DFT results

| Formula | Space group | Theory | Remark | Maximum polar-mode LO frequency ωLO [cm⁻¹] |
|---|---|---|---|---|
| strontium zinc oxide (SrZn2O3) | Immm, orthorhombic | r2SCAN | - | 647 |
| iron aluminum oxide (FeAlO3) | Pna21, orthorhombic | r²SCAN+U and HSE06 | - | 859 |
| calcium lanthanum gallium oxide (CaLaGaO4) | Pnma, orthorhombic | r2SCAN | - | 709 |
| silver tetraiodozincate | Pmn21, orthorhombic | r²SCAN and r²SCAN+rVV10 | - | 187 |
| SbF4 | P21/c, monoclinic | r²SCAN and r²SCAN+rVV10 | - | 706 |
| SnBaOTe | Pnma, orthorhombic | r²SCAN and r²SCAN+rVV10 | - | 576 |
| Sr6YMn(BO3)6 | P-1 | r²SCAN+U and HSE06 | - | 1364 |
| HgAg2SiTe3Se | Cm, monoclinic | r²SCAN and r²SCAN+rVV10 | - | 421 |
| C7H5KO5S | P-1 | r²SCAN and r²SCAN+rVV10 | - | 3211 |
| beta-mercuric iodate | - | r²SCAN and r²SCAN+rVV10 | - | 796 |
| Ba3BO3P | P63/mmc, hexagonal | r2SCAN | - | 1246 |
| tin fluoride (SnF3) | Fm-3m, cubic | r2SCAN | has imaginary modes | 583 |